DFT results

With PBEsol, we obtain for Ir2CoPt (R3m, rhombohedral) a lattice parameter a of 2.691 Å, a length of lattice vector c of 25.91 Å, a crystallographic density Dx of 19.58 g cm⁻³, an avg. NN distance rNN of 2.602 Å and a minimum interatomic distance of 2.555 Å.

Calculations on HfZrSSe3 (P3m1, trigonal) with r2SCAN+D3(BJ) yield a lattice parameter a of 3.738 Å and a length of lattice vector c of 24.45 Å.